Calculated properties

PBE+U predicts that Eu2CoIn8 [P4/mmm] has a largest atomic spin magnetic moment of 6.730 Bohr magnetons.

PET-OMat-S (machine-learned potential) gives TiBiSc2O6 [R3] a V/N of 12.7 Å³ per atom.